First-principles data

Q: What does MACE-MPA-0 (machine-learned potential) give for W2SeTe3 (space group P3m1) (remark: doubtful: it includes the strain energy of another functional's geometry)?
A: The energy relative to the Imm2 ordering with 36% unlike pairs is 3.559 meV/atom.